Calculated properties

1. dissociation of adsorbed SiH2OH into adsorbed SiHOH and H on Mo(110): harmonic transition-state theory on RPBE//rev-vdW-DF2 log10 of the forward rate constant in s⁻¹ (200 °C) 12.8, log10 of the forward rate constant in s⁻¹ (300 °C) 12.9, log10 of the forward rate constant in s⁻¹ (400 °C) 13.0, log10 of the backward rate constant in s⁻¹ (300 °C, per site at unit coverages) 8.7
2. the reaction CH3N(CH3)CHCHN(CH3)CH3* → CH3N(CH3)CHCN(CH3)CH3* + H* on Co(0001): harmonic transition-state theory on rev-vdW-DF2 (remark: this method missed its lab check on barriers) log10 of the forward rate constant in s⁻¹ (200 °C) 10.2, log10 of the forward rate constant in s⁻¹ (300 °C) 10.8, log10 of the forward rate constant in s⁻¹ (400 °C) 11.2, log10 of the backward rate constant in s⁻¹ (300 °C, per site at unit coverages) 6.9, log10 of the reaction probability per collision from the gas (300 °C) 0.0
3. reaction Ru(acac)* → Ru(CH3C(O)CHC(CH2)O)* + H* on Ru(0001), acac: acetylacetonate: harmonic transition-state theory on RPBE//rev-vdW-DF2 log10 of the forward rate constant in s⁻¹ (200 °C) 1.9, log10 of the forward rate constant in s⁻¹ (300 °C) 3.6, log10 of the forward rate constant in s⁻¹ (400 °C) 4.8, log10 of the backward rate constant in s⁻¹ (300 °C, per site at unit coverages) 4.5
4. dissociation of adsorbed RhCl3 into adsorbed RhCl2 and Cl on Rh(111): harmonic transition-state theory on RPBE//rev-vdW-DF2 (remark: it probably has a faster way to split; the saddle is mainly another motion than the bond's breaking) log10 of the forward rate constant in s⁻¹ (200 °C) 7.0, log10 of the forward rate constant in s⁻¹ (300 °C) 7.8, log10 of the forward rate constant in s⁻¹ (400 °C) 8.4, log10 of the backward rate constant in s⁻¹ (300 °C, per site at unit coverages) 6.2, log10 of the reaction probability per collision from the gas (300 °C) 0.0
5. the reaction CH3C(C)CH* → CH3CC* + CH* on Al-terminated γ-TiAl(110): harmonic transition-state theory on r²SCAN+rVV10//rev-vdW-DF2 (remark: the same calculation in rev-vdW-DF2 missed its lab check on barriers; the slab's lower magnetic state isn't used) log10 of the forward rate constant in s⁻¹ (200 °C) 8.0, log10 of the forward rate constant in s⁻¹ (300 °C) 8.8, log10 of the forward rate constant in s⁻¹ (400 °C) 9.3, log10 of the backward rate constant in s⁻¹ (300 °C, per site at unit coverages) 3.8
6. the reaction Ni(PF3)* → Ni* + PF3* on Ni-terminated δ-Ni2Si(100) (axes b < a < c): harmonic transition-state theory on r²SCAN+rVV10//rev-vdW-DF2 (remark: the same calculation in rev-vdW-DF2 missed its lab check on barriers) log10 of the forward rate constant in s⁻¹ (200 °C) 5.7, log10 of the forward rate constant in s⁻¹ (300 °C) 7.0, log10 of the forward rate constant in s⁻¹ (400 °C) 7.8, log10 of the backward rate constant in s⁻¹ (300 °C, per site at unit coverages) 7.0
7. the reaction Mo(NH2)Cp2* → MoCp2* + NH2* on Mo/N-terminated β-Mo2N(001): harmonic transition-state theory on r²SCAN+rVV10//rev-vdW-DF2 (remark: the same calculation in rev-vdW-DF2 missed its lab check on barriers) log10 of the forward rate constant in s⁻¹ (200 °C) 8.4, log10 of the forward rate constant in s⁻¹ (300 °C) 9.3, log10 of the forward rate constant in s⁻¹ (400 °C) 9.9, log10 of the backward rate constant in s⁻¹ (300 °C, per site at unit coverages) 6.1
8. reaction cyclo[CH2CH2CH2CH2CH]* → cyclo[CH2CH2CH2CHCH]* + H* on Si-terminated C49-TiSi2(021) (axes a < c < b): harmonic transition-state theory on optB88-vdW//rev-vdW-DF2 (remark: the same calculation in rev-vdW-DF2 missed its lab check on barriers; the barrier may be too low, as DFT didn't follow the whole path) log10 of the forward rate constant in s⁻¹ (200 °C) -1.8, log10 of the forward rate constant in s⁻¹ (300 °C) 0.7, log10 of the forward rate constant in s⁻¹ (400 °C) 2.5, log10 of the backward rate constant in s⁻¹ (300 °C, per site at unit coverages) 2.1
9. dissociation of adsorbed SiH2CH3 into adsorbed CH3 and SiH2 on the Si-terminated CoSi2(111) surface: harmonic transition-state theory on r²SCAN+rVV10//rev-vdW-DF2 (remark: the same calculation in rev-vdW-DF2 missed its lab check on barriers) log10 of the forward rate constant in s⁻¹ (200 °C) 5.5, log10 of the forward rate constant in s⁻¹ (300 °C) 6.6, log10 of the forward rate constant in s⁻¹ (400 °C) 7.4, log10 of the backward rate constant in s⁻¹ (300 °C, per site at unit coverages) 5.0
10. the reaction B2* → 2 B* on Al-terminated Al3Ta(110): harmonic transition-state theory on optB88-vdW//rev-vdW-DF2 (remark: the same calculation in rev-vdW-DF2 missed its lab check on barriers) log10 of the forward rate constant in s⁻¹ (200 °C) -9.0, log10 of the forward rate constant in s⁻¹ (300 °C) -5.1, log10 of the forward rate constant in s⁻¹ (400 °C) -2.3, log10 of the backward rate constant in s⁻¹ (300 °C, per site at unit coverages) 9.0
11. dissociation of adsorbed CH2CH into adsorbed C2H2 and H on Cu(111): harmonic transition-state theory on r²SCAN+rVV10//rev-vdW-DF2 (remark: the same calculation in rev-vdW-DF2 missed its lab check on barriers) log10 of the forward rate constant in s⁻¹ (200 °C) 6.4, log10 of the forward rate constant in s⁻¹ (300 °C) 7.5, log10 of the forward rate constant in s⁻¹ (400 °C) 8.2, log10 of the backward rate constant in s⁻¹ (300 °C, per site at unit coverages) 5.6
12. reaction Pt(CH3)2(cod)* → Pt(CH3)(cod)* + CH3* on Si-terminated PtSi(011) (axes b < a < c), cod: 1,5-cyclooctadiene: harmonic transition-state theory on RPBE//rev-vdW-DF2 (remark: it probably has a faster way to split; DFT didn't follow the whole path) log10 of the forward rate constant in s⁻¹ (200 °C) 8.1, log10 of the forward rate constant in s⁻¹ (300 °C) 8.9, log10 of the forward rate constant in s⁻¹ (400 °C) 9.5, log10 of the backward rate constant in s⁻¹ (300 °C, per site at unit coverages) -5.4, log10 of the reaction probability per collision from the gas (300 °C) -8.1